First-principles data

Calculations on BaFe₂P₂(101) surface (I4/mmm) (10.8 Å thick) with PBEsol (remark: doubtful) yield a ⟨d_NN⟩ of 2.385 angstrom, a z_max − z_min of the slab's atomic positions of 9.688 angstrom and a smallest interatomic separation of 2.143 angstrom.